DFT results

Compound, Case, Method, Remark, Segregation energy from its most stable site in bulk Cu (negative if bound) (most stable site) [eV]
Si at the Σ3 (112)[1-10] symmetric tilt grain boundary in fcc Cu, 1.6 solute atoms per nm², RPBE, the same calculation in r2SCAN missed its lab check, -0.16